Computed values

compound  case  functional  remark  result
m-HfO2 (-111) slab in vacuum (P21/c, 6 cation layers)  Hf-site Al doping at mid-thickness, 2 Al and 1 vacant O site per 44 Å² of film, uncapped  one-shot HSE06 on r²SCAN+rVV10 orbitals and geometries  not checked against measurements  ΔE_sol vs. corundum and monoclinic HfO2 1.458 eV per Al
a free-standing (101) film of 6 cation layers cut from tetragonal (P42/nmc) ZrO2  indexed on a 3.6 × 3.6 × 5.2 Å cell, bare, doped with 1 Al for Zr and 1 interstitial H per 45 Å² cell, dopants in the middle layers  one-shot HSE06 on r²SCAN+rVV10 orbitals and geometries  not checked against measurements; the doped film is only metastable  solution energy (corundum and H2O consumed, monoclinic ZrO2 formed) 1.372 eV per Al